Q: What does r²SCAN+rVV10 give for a Si atom (bonded to H and 3 C) of intact adsorbed SiHMe3 on bare Si(100), with buckled dimers (p(2×2)) (coverage 0.85 per nm²)?
A: The bond length Si-H is 1.58 Å, the bond length Si-C is 1.85 Å and the height above the adsorbate-free surface's top heavy atom is 2.4 Å.